DFT results

1. Ti2RuNi2Al5 [P4/mmm, #123]: MACE-MPA-0 (machine-learned potential) G_VRH 80.49 GPa, isotropic Young's modulus in the Voigt–Reuss–Hill (VRH) scheme 204.0 GPa, elastic modulus C11 238.9 GPa, elastic modulus C12 89.18 GPa, elastic modulus C13 115.0 GPa, elastic modulus C33 200.3 GPa
2. SrRhAs [P63/mmc]: PET-OMat-S (machine-learned potential) G_VRH 25.62 GPa, isotropic Young's modulus in the Voigt–Reuss–Hill (VRH) scheme 68.16 GPa, elastic modulus C11 131.5 GPa, elastic modulus C12 87.52 GPa, elastic modulus C13 33.89 GPa, elastic modulus C33 77.69 GPa
3. PtPdNi2 [R-3m]: EAM (force field) G_VRH 55.98 GPa, isotropic Young's modulus in the Voigt–Reuss–Hill (VRH) scheme 152.0 GPa, elastic modulus C11 270.4 GPa, elastic modulus C12 143.9 GPa, elastic modulus C13 122.4 GPa, elastic modulus C33 282.9 GPa
4. ZnGaNO [Pmc21, #26]: SevenNet-l3i5 (machine-learned potential) G_VRH 63.58 GPa, isotropic Young's modulus in the Voigt–Reuss–Hill (VRH) scheme 166.9 GPa, Poisson's ratio from the Hill-averaged bulk and shear moduli 0.312, vL (polycrystal) 6.423 km/s, S-wave velocity of the polycrystalline material 3.356 km/s, θD from the mean sound velocity 486.3 K
5. Mg8Si3GeO16 [Pm, #6]: SevenNet-0 (machine-learned potential) G_VRH 66.58 GPa, isotropic Young's modulus in the Voigt–Reuss–Hill (VRH) scheme 167.1 GPa, Γ-point frequency of the computational cell's topmost phonon branch 933.9 cm⁻¹, excess enthalpy over a mechanical mixture of Pnma Mg2SiO4 and Pnma Mg2GeO4 2.011 meV/atom, Poisson's ratio from the Hill-averaged bulk and shear moduli 0.255, vL (polycrystal) 7.807 km/s
6. Ti5Ru4Pd [P4/mmm]: PET-OMat-S (machine-learned potential) G_VRH 78.51 GPa, isotropic Young's modulus in the Voigt–Reuss–Hill (VRH) scheme 207.0 GPa, elastic modulus C11 329.5 GPa, elastic modulus C12 112.5 GPa, elastic modulus C13 146.0 GPa, elastic modulus C33 246.9 GPa
7. In3PAs2 [Pm, #6]: DFT (PBEsol) G_VRH 26.96 GPa, isotropic Young's modulus in the Voigt–Reuss–Hill (VRH) scheme 70.09 GPa, Poisson's ratio from the Hill-averaged bulk and shear moduli 0.300, Vickers hardness HV from an empirical formula 4.071 GPa, vL (polycrystal) 4.205 km/s, S-wave velocity of the polycrystalline material 2.248 km/s
8. Cd4SSe3 [Amm2]: Stillinger-Weber (force field) G_VRH 33.47 GPa, isotropic Young's modulus in the Voigt–Reuss–Hill (VRH) scheme 83.57 GPa, Poisson's ratio from the Hill-averaged bulk and shear moduli 0.248, vL (polycrystal) 4.250 km/s, S-wave velocity of the polycrystalline material 2.459 km/s, θD from the mean sound velocity 271.1 K